Simulation summary

Task: estimate the DFT (PBEsol) result for monoclinic (P21/c) Hf0.25Zr0.75O2 with Gd on 12.5% of the cation sites and compensating vacancies on 3.12% of the O sites (stress-free, one quasi-random Zr21Hf7Gd4O62 cell) (remark: not checked against measurements; the polar phase is strongly distorted; a more distorted form of the stress-free polar phase is lower).
Answer: energy relative to the polar Pca21 phase -47.1 meV per formula unit

Q: What does hybrid DFT (HSE06) give for a complex of titanium substituting for gallium and beryllium substituting for gallium in monoclinic gallium(III) oxide (charge +1, spin 1/2, on the Ga site with 4 O at a mean 1.84 Å and the Ga site with 6 O at a mean 2.00 Å, about Cs symmetry, nucleus: Ga with 4 O at 1.83 to 1.88 Å, 3.35 Å from the atom with the most spin, mean of 2 alike)?
A: The quadrupole coupling eQVzz/h of ⁶⁹Ga is 20.7 MHz, the field-gradient asymmetry η is 0.30 and the net spin on the atom (in its Voronoi cell) is 0.000 electrons.

Q: What does rev-vdW-DF2 give for Rh(cyclo[CCHCHCHCH])(C2H4)2 adsorbed on Rh(100) (remark: this method missed its lab check; an adsorbate's ring lies on the surface, and has nearly left its metal)?
A: The formation energy (against Rh(s), CH4(g) and H2(g)) is 6.88 eV.

Task: estimate the RPBE on rescaled r²SCAN geometries result for (001) cleavage with F replacing Si atoms at the fracture plane in tetragonal molybdenum disilicide (MoSi2) [I4/mmm] (C11b structure, 2.44 F per nm² or 1 per 4 primitive cells of the plane, charge-neutral cell, cleaved between atomic planes 1.33 Å apart, Si-terminated on both sides) (remark: not checked against measurements).
Answer: change in the relaxed work of separation per F atom (its segregation energy from the crystal to the new surface, negative if it embrittles) -3.09 eV, relative change in the relaxed work of separation (from the pure crystal's) -27.3 % and relaxed work of separation (both faces together) 3.16 J/m²

Q: What does r²SCAN on HSE06 geometries give for Y on Zr's site in HfZrO4 [Pc] (polar orthorhombic phase, Hf and Zr in alternate (001) planes, charge +1, spin 1, about C1 symmetry, nucleus: O with 2 Hf at 2.06 to 2.34 Å, 1 Zr at 2.18 Å and 1 O at 2.34 Å, 2.93 Å from the atom with the most spin) (remark: a lower, rearranged state exists)?
A: The quadrupole coupling eQVzz/h of ¹⁷O is -4.88 MHz and the net spin on the atom (in its Voronoi cell) is 0.340 electrons.

Task: estimate the LAK on r²SCAN geometries result for an H atom (neighbours Zn at 1.70 Å (which has 3 O), Zn at 1.71 Å (3 O); nearest O at 2.62 and 2.65 Å) at an O vacancy with one H 2.3 Å away (charge -1; as H on metal; the missing O was bonded to 2 In and 1 Zn; the metals nearest to the vacant site are In at 1.6 Å, In at 1.8 Å, Zn at 2.3 Å, Zn at 2.8 Å and Zn at 3.3 Å) in amorphous mixed oxide of indium, gallium and zinc in the atomic proportions 2:1:2 (remark: such values missed their lab check, which had only other elements; a learned potential made the glass; metals trap two of the electrons, and in HSE06 such forms are almost never as stable as charge +1).
Answer: quadrupole coupling C_Q of ²H 0.052 MHz and field-gradient asymmetry η 0.59

Q: What does rev-vdW-DF2 give for an ordered monolayer of the sulfonic acid C10H5F17O3S (R-SO3H → RSO3* + H*, R = 1H,1H,2H,2H-perfluorodecyl, H* on a surface anion) on adsorbate-free monoclinic ZrO2(001) surface (1.86 molecules/nm², 1 per cell) (remark: includes a rearrangement of the surface)?
A: The number of gauche bonds in the tails is 0 per cell, the mean number of bonds to the surface is 2 per molecule and the mean bond length from the molecule's O to the surface's Zr is 2.25 Å.

Task: estimate the r²SCAN+rVV10 result for the etch step (*AsCl)(*Cl)GaCl2 → the surface without it + GaCl3(g) (GaCl3 leaving; once the site has reacted with 3 Cl2) on bare GaAs(110) (1.35 nm² cell) (remark: its k-points omit Γ, so the gap may be too wide).
Answer: highest occupied level of the slab (before the step, relative to vacuum) -6.29 eV, lowest unoccupied level of the slab (before the step, relative to vacuum) -4.58 eV, highest occupied level of the slab (after the step, with any gaseous product gone, relative to vacuum) -5.83 eV and lowest unoccupied level of the slab (after the step, with any gaseous product gone, relative to vacuum) -4.10 eV

Task: estimate the ωB97X-D3(BJ) result for the reactant complex of the gas-phase insertion MoH2(EtCp)2 + SiF2 → MoH(SiHF2)(EtCp)2 (singlet).
Answer: Mo-H distance (bond that the reaction breaks) 1.70 Å, Mo-H Mayer bond order (bond that the reaction breaks) 0.67, Mo-Si distance (bond that the reaction forms) 3.11 Å, Mo-Si Mayer bond order (bond that the reaction forms) 0.44, Si-H distance (bond that the reaction forms) 1.94 Å and Si-H Mayer bond order (bond that the reaction forms) 0.21

Q: What does RPBE at r²SCAN's lattice give for a complex of the nitrogen self-interstitial and aluminum substituting for gallium in α-gallium(III) nitride (charge +2, C1 symmetry, local vibrational mode: the highest of 8, mainly a stretch of N-N)?
A: The harmonic wavenumber (72-site cell, one k-point) is 1763 cm-1.

Task: estimate the DFT (PBEsol) result for the band of the antisymmetric Ru-C stretch of CH bonded to two C and Ru (mixed with the skeletal bend at C bonded to three C and Ru; skeletal bend at CH bonded to two C and Ru; the lower in wavenumber of 2 such; one mode per cell) at the reacting site after the step Ru(EtCp)2 → C14H17Ru* + H* (Ru(EtCp)2 dissociates at a C-H bond of an ethyl's CH3) on Ir(111), with a quarter layer of O in fcc hollows (2×2) (1.0 nm² cell) (remark: such values missed their lab check in r2SCAN+rVV10; the product may have lower forms).
Answer: harmonic wavenumber 406 cm-1

Q: What does DFT (r2SCAN) give for an O atom (bonded to 1 Ga and 2 Zn at 1.83 to 1.99 Å) (the lower in coupling of 2 such) in Ga-Zn-O in the amorphous phase (Ga:Zn at. ratio 1:1) (quenched, defect-free, sample ID 7) (remark: such values missed their lab check; a learned potential made the glass)?
A: The quadrupole coupling C_Q of ¹⁷O is -3.42 MHz and the field-gradient asymmetry η is 0.68.